Calculated properties

formula & space group & system & functional & result \\
\hline
cubic rubidium magnesium hydride & Pm-3m & carriers: holes & PBEsol, with HSE06's band energies & hole mobility from full matrix elements, along the best axis 260 cm²/(V s); weighted hole mobility, the mobility times the density-of-states mass to the power 3/2 520 cm²/(V s); momentum relaxation time of holes 100 fs; acoustic phonons' share of the holes' resistance, to the nearest 5% 20 %; holes' density-of-states mass on HSE06's bands 1.59 mₑ \\
wurtzite beryllium monoxide & P6_3mc & carriers: holes & PBEsol, with HSE06's band energies & hole mobility from full matrix elements, along the best axis 160 cm²/(V s); hole mobility in the basal plane, where the crystal is tetragonal, trigonal or hexagonal 57 cm²/(V s); hole mobility along c, where the crystal is tetragonal, trigonal or hexagonal 160 cm²/(V s); weighted hole mobility, the mobility times the density-of-states mass to the power 3/2 270 cm²/(V s); momentum relaxation time of holes 90 fs; acoustic phonons' share of the holes' resistance, to the nearest 5% 20 % \\
tetragonal ordered Na0.5Li0.5AlTe2 & I-4 & carriers: holes & PBEsol, with HSE06's band energies & hole mobility from full matrix elements, along the best axis 94 cm²/(V s); hole mobility in the basal plane, where the crystal is tetragonal, trigonal or hexagonal 57 cm²/(V s); hole mobility along c, where the crystal is tetragonal, trigonal or hexagonal 94 cm²/(V s); weighted hole mobility, the mobility times the density-of-states mass to the power 3/2 36 cm²/(V s); momentum relaxation time of holes 27 fs; size of the Seebeck coefficient with 10¹⁸ holes per cm³, by that model 390 μV/K \\
2H-WSeS & P63mc & carriers: holes & PBEsol, with HSE06's band energies & hole mobility from full matrix elements, along the best axis 540 cm²/(V s); hole mobility in the basal plane 540 cm²/(V s); hole mobility along c, where the crystal is tetragonal, trigonal or hexagonal 230 cm²/(V s); weighted hole mobility, the mobility times the density-of-states mass to the power 3/2 250 cm²/(V s); momentum relaxation time of holes 170 fs; size of the Seebeck coefficient with 10¹⁸ holes per cm³, by that model 410 μV/K \\
cubic BiAuBa2 & Fm-3m & carriers: holes & PBEsol, with HSE06's band energies & hole mobility from full matrix elements, along the best axis 330 cm²/(V s); weighted hole mobility 250 cm²/(V s); momentum relaxation time of holes 38 fs; size of the Seebeck coefficient with 10¹⁸ holes per cm³, by that model 440 μV/K; acoustic phonons' share of the holes' resistance 5 %; holes' density-of-states mass on HSE06's bands 0.83 mₑ \\